formula	case	functional	remark	result
(101) face of α-cristobalite (SiO2) bearing 4.9 single silanols (≡Si–OH) per square nanometre	reaction B-O-H* + InMe3 → B-O-InMe2* + CH4 (next cycle's ligand exchange; following O-H* + BCl3 → O-BCl2* + HCl and then O-BCl2* + H2O → O-BCl(OH)* + HCl and then O-BCl(OH)* + H2O → O-B(OH)2* + HCl; the grafted B is bonded to one O of the surface), A_cell = 1.63 nm²	HSE06-D3(BJ)//r²SCAN+rVV10	r2SCAN+rVV10 missed its lab check on barriers; other bonds change too	reverse barrier height measured from the adsorbed product state 1.56 eV
Cl-terminated Si(111) with one Cl per top-layer Si atom	etch step (*Si)2SiCl2 + H(g) → (*Si)SiHCl2 + *Si• (H• breaking the Si-Si back bond; once the site has reacted with 1 Cl2), 1.15 nm² slab cell	HSE06-D3(BJ)//r²SCAN+rVV10	this method missed its lab check on barriers; an adsorbed atom starts beneath the surface; includes the strain of a crowded layer; its electronic state is in doubt; semilocal DFT tends to lower or remove radicals' barriers; the path was followed in a higher electronic state	Ea,rev 2.35 eV